## reduced-density amorphous InGaZnO4 (ρ = 4.75 g cm⁻³), O atom (bonded to 1 Ga and 2 Zn at 1.80 to 1.96 Å), melt-quench model no. 2, without defects
LAK on r²SCAN geometries results
remark: such values missed their lab check; a learned potential made the glass
¹⁷O quadrupolar coupling constant C_Q: 4.14 MHz